Simulation summary

compound  symmetry  method  mean atomic volume [Å^3/atom]
GeSc<sub>2</sub>Te<sub>4</sub>  I-4m2  PET-MAD-S 1.6 (machine-learned potential)  30